First-principles data

- monoclinic AgVF5 (C2/c, #15): r2SCAN+U convex hull distance ΔE_hull 0.0 meV per atom, theoretical density 4.11 g/cm3
- monoclinic C15H14FeO4 (Cc, #9): r2SCAN+rVV10 shifted to the HSE06 gap n(0) 1.75, clamped-ion dielectric permittivity ε(∞) 3.05, optical constant n at 589 nm 1.78, birefringence in the long-wavelength limit 0.042, birefringence at 589 nm 0.061, reciprocal dispersive power 34
- monoclinic ScV2O6 (Cm, #8): r2SCAN+U shear modulus μ 36.3 GPa, elastic modulus 100 GPa, Poisson's ratio σ 0.38, theoretical density 3.99 g/cm3, bulk modulus B 135 GPa, universal anisotropy factor A_U 11
- orthorhombic CaHf2ZrN4 (Imma, #74): r²SCAN formation enthalpy -1.86 eV/atom
- rhombohedral InAlO3 (R-3, #148): r²SCAN formation enthalpy -2.52 eV/atom
- tetragonal La3Pd7Ge2 (I4/mmm, #139): r²SCAN absorption cross section per particle volume (C_abs/V) for a small sphere immersed in water, 400 to 700 nm 15 μm²/μm³, absorption cross section per particle volume (C_abs/V) for a small sphere immersed in water, 700 to 1350 nm 6.4 μm²/μm³
- tetragonal CaY2Rh3 (P4/mmm, #123): r²SCAN electronic DOS at the Fermi energy 0.39 per eV per atom
- rhombohedral TlPbF3 (R3c, #161): r2SCAN shifted to the HSE06 gap direct optical absorption onset E_onset at 1 μm⁻¹ 4.93 eV, computed E_onset − E_g 0.21 eV, direct optical absorption onset E_onset at 10 μm⁻¹ 5.29 eV, coefficient of direct absorption for 589 nm light 0.00 per μm, ideal solar cell efficiency for a 0.5 μm thick absorber with direct absorption only 0.0 %
- tetragonal Nb2FePdSn2 (I-42d, #122): r²SCAN mean Bader basin volume V_Bader of Nb 16.1 Å3, mean Bader basin volume V_Bader of Fe 15.6 Å3, mean Bader basin volume V_Bader of Pd 21.0 Å3, mean Bader basin volume V_Bader of Sn 21.8 Å3
- trigonal Rb6OSe2 (P-3m1, #164): r2SCAN+rVV10 computed E_g (direct) 1.96 eV
- monoclinic Ag6OF4 (Cc, #9): r²SCAN mean Bader basin volume V_Bader of Ag 17.7 Å3, mean Bader basin volume V_Bader of O 12.0 Å3, mean Bader basin volume V_Bader of F 12.5 Å3
- monoclinic Ca5PdO6 (C2/m, #12): r²SCAN net magnetization 0.00 Bohr magnetons per atom